Calculated properties

Task: estimate the B3LYP-D4/C-PCM with 12 explicit outer waters result for [Rh(C2H3N3)(OH)(H2O)4]²⁺ in aqueous solution (octahedral, singlet, ligand bound by 1 ring N, protonated at ring N; ligand, in any protonation state: 1,2,4-triazole).
Answer: dav(Rh–N_ring) 1.998 Å, mean bond length ⟨Rh–OH⟩ 2.018 Å, average Rh–OH₂ bond length 2.071 Å, number of H-bonds donated to outer-shell waters 9 and number of hydrogen bonds accepted from outer-sphere water molecules 4